DFT results

HSE run on GeAs4S8 (100) (F-43m), terminated by As2S4 over Ge, from the bulk band edges finished: electron affinity = 4.3 eV
HSE run on copper gold fluoride (CuAuF4) (P-1), (011) surface plane, terminated by half a plane of Cu over F, from the bulk band edges finished: electron affinity = 6.3 eV
r²SCAN run on strontium calcium oxide (SrCaO2) (R-3m), (10-14) surface plane, terminated by SrCaO2 over SrCaO2, from the bulk band edges finished: electron affinity = 0.2 eV
r²SCAN run on Th2O(PO4)2 (dithorium oxide phosphate) (Cmce), (201) surface plane, terminated by O (out of ThO) over half a plane of O, OP, Th (out of ThO) and O, from the bulk band edges finished: electron affinity = 1.9 eV
r²SCAN run on samarium erbium sulfide (SmEr3S6) (P21/m), (001) surface plane, terminated by S over Er, from the bulk band edges (remark: 4f levels left out) finished: electron affinity = 3.8 eV
HSE run on barium lanthanum sulfide (BaLa2S4) (Pnma), (102) surface plane, terminated by BaS over Ba, from the bulk band edges finished: electron affinity = 2.4 eV
HSE run on copper gallium aluminum sulfide (Cu2GaAlS4) (I-4), (110) surface plane, terminated by CuAlS2 over CuGaS2, from the bulk band edges finished: electron affinity = 3.6 eV
HSE run on CH3NH3AsO2·H2O (100) (P21), terminated by half a plane of H over half a plane of H, C (out of CN), N (out of CN), half a plane of H, half a plane of H and O, from the bulk band edges finished: electron affinity = -0.6 eV
HSE run on Zn3Cu6As4S12 (11-20) (R3), terminated by CuS over CuS and S, from the bulk band edges finished: electron affinity = 4.0 eV
HSE run on copper magnesium gallium sulfide (CuMg2GaS4) (I-42m), (110) surface plane, terminated by CuGaS2 over Mg2S2, from the bulk band edges finished: electron affinity = 3.6 eV
r2SCAN+rVV10 run on manganese tin telluride (MnSn4Te5) (I4), (110) surface plane, terminated by Sn over Te, from the bulk band edges finished: electron affinity = 4.0 eV
r2SCAN+rVV10 run on barium silver telluride (BaAg2Te2) (Pnma), (100) surface plane, terminated by Ba over Te, from the bulk band edges finished: electron affinity = 2.6 eV
HSE run on mixed-valence perovskite AuCsI3 (101), terminated by half a plane of Au over I, from the bulk band edges finished: electron affinity = 5.2 eV
r²SCAN run on La5Gd3O12 (P1), (01-1) surface, ending in LaO over O, from the bulk band edges finished: electron affinity = 0.5 eV
HSE run on CuAu-ordered GaInP2 (100), terminated by GaP over InP, from the bulk band edges finished: electron affinity = 4.0 eV
HSE run on C40 CrSi2 (P6222), (10-10) surface, ending in Cr over 2 Si, from the bulk band edges finished: electron affinity = 2.6 eV